1. rhombohedral KNbO₃: DFT (PBEsol) static dielectric constant 45.7; vs lab value: KNbO3 (Amm2): static permittivity 1000 (component relevant to r42)